Computed values

intermetallic Ag2CuIn2 (C2/m) by PBEsol => average DOS within approximately ±0.2 eV of the Fermi level 0.285 states/eV per atom
intermetallic PtCuGaCd (F-43m) by PBEsol => E_f -0.20 eV per atom
ordered Hf0.5Ti0.5Si2 (F222), -2.4% (001) biaxial strain by PBEsol => atomic volume 14.2 Å^3/atom
intermetallic MnCo2Cu4Pt (Fmm2) by MACE-MPA-0 (machine-learned potential) => Voigt–Reuss–Hill shear modulus 59.54 GPa, E_Hill 157.5 GPa, Hill-averaged Poisson ratio 0.323, polycrystalline longitudinal elastic wave velocity v_l 4.705 km s⁻¹, shear sound speed (polycrystalline) 2.409 km s⁻¹, θ_D from elastic constants 345.4 K
double perovskite Ca2LaNbO6 by PBEsol => calculated direct band gap 3.519 eV
intermetallic ZrMnIr (Imma) by MS-PBEl => average DOS within approximately ±0.2 eV of the Fermi level 0.860 states/eV per atom, maximum local spin moment 2.742 μB
C4H10N2O4 (P212121), at 4 GPa by r2SCAN+D3(BJ) (remark: without LO-TO splitting) => ω_max(Γ) 3586 cm-1
niobium carbide Nb2C (P-3m1), +2.25% (10-10) biaxial strain, out-of-plane dimension fixed by MACE-MPA-0 (machine-learned potential) => strain energy per atom 20.44 meV per atom, mean in-plane stress (negative in compression) 9.602 GPa
InCr4NiSe8 (F-43m) by PBEsol (remark: doubtful) => atomic volume 20.2 Å^3/atom
C3H6MoN2O6 (P2_1/m), P = 4.5 GPa by LDA (remark: doubtful) => reciprocal of the direction-averaged inverse hole effective mass 2.705 m_0
CdGa4Bi4Se (R3m), at 4 GPa by r2SCAN => unit cell dimension a 4.358 angstrom, length of lattice vector c 53.17 angstrom, mass per unit volume 7.441 g/cm³, mean nearest-neighbor separation 2.620 angstrom, minimum first-shell distance around Se 2.417 angstrom, distance from selenium to the furthest atom in its first coordination sphere 2.668 angstrom
intermetallic Au2CuSn (Fm-3m), P = 6 GPa by rev-vdW-DF2 => average DOS within approximately ±0.2 eV of the Fermi level 0.270 states/eV per atom, Fermi velocity averaged over the Fermi surface 9.054 10⁵ m/s
α-MnSO4, -1.2% (001) biaxial strain by PET-OMat-S (machine-learned potential) => strain energy per atom 1.532 meV per atom, mean in-plane stress (negative in compression) -1.623 GPa
Y2InGaC2O2 (P3m1) by WC => reciprocal of the direction-averaged inverse hole effective mass 0.562 m_0
C26H12Br4GaS14 (P2_1/m), +1.6% (001) biaxial strain, out-of-plane dimension fixed by HSE06+D3(BJ) => average DOS within approximately ±0.4 eV of the Fermi level 0.046 states/eV per atom
Li2V2SeTe3 (P3m1), P = 4 GPa by CHGNet 0.3.0 (machine-learned potential) => atomic volume 19.7 Å^3/atom
indium zinc iodide InZnI3 (C2/m) by r2SCAN (remark: doubtful: it includes the strain energy of another functional's geometry) => E_f -0.75 eV per atom
nickel germanide NiGe2 (C2/m), +3% uniaxial deformation along [100], cell otherwise fixed by PET-OMat-S (machine-learned potential) => strain energy per atom 6.325 meV per atom, stress along the uniaxial loading direction (positive for tension) 4.116 GPa
intermetallic PtZn8 (I4/mmm), at the lattice parameters of PtAu8 by LDA => average DOS within approximately ±0.2 eV of the Fermi level 0.358 states/eV per atom
ilmenite-type ZnGeO3 (R-3) by PET-OMAD-S+D3(BJ) (machine-learned potential) => atomic volume 9.7 Å^3/atom
intermetallic Cr8Co6PdPt (P2/m) by SevenNet-l3i5 (machine-learned potential) (remark: doubtful: it relaxed to a cell whose proportions differ from the given one's by over 8%) => atomic volume 12.3 Å^3/atom
vanadium cobalt nickel silicide V2CoNi2Si4 (P3m1) by LDA => average DOS within approximately ±0.2 eV of the Fermi level 0.638 states/eV per atom, spin polarization near the Fermi level 39.78 %, maximum local spin moment 0.483 μB
VSCl (C2/m) by r2SCAN (remark: doubtful: it includes the strain energy of another functional's geometry) => E_f -1.27 eV per atom
B2 TiIr, P = 12 GPa by LDA => R at 589 nm 45.91 %, index of refraction at 589 nm 3.766, absorption index k at 589 nm 2.266, index of refraction at 193 nm 1.135, absorption index k at 193 nm 2.615
C2N2Te2 (P2_12_12_1) by rev-vdW-DF2 => calculated direct band gap 1.903 eV
Ti4InC2O (P-6m2) by PBEsol => atomic volume 12.1 Å^3/atom
vanadium selenide V5Se4 (I4/m) by OFR2 => average DOS within approximately ±0.2 eV of the Fermi level 0.734 states/eV per atom
Al4B3P3As4 (R3m) by r2SCAN => reciprocal of the direction-averaged inverse hole effective mass 0.295 m_0
Ba4Al6O12Te (I-43m) by PBEsol => Voigt–Reuss–Hill shear modulus 39.46 GPa, E_Hill 102.8 GPa, elastic stiffness coefficient c11 125.1 GPa, elastic stiffness coefficient c12 67.18 GPa, elastic stiffness coefficient c44 48.55 GPa
indium gallium zinc oxide InGaZnO4 (R3m), +3% (11-20) biaxial strain, out-of-plane dimension fixed by PBEsol (remark: doubtful) => reciprocal of the direction-averaged inverse hole effective mass 0.909 m_0
CdHg3STe3 (Amm2), +1% biaxial strain in the (001) plane by PBE0 => calculated direct band gap 0.641 eV
PSe2 (R-3m) by HSE06+D3(BJ) => atomic volume 19.9 Å^3/atom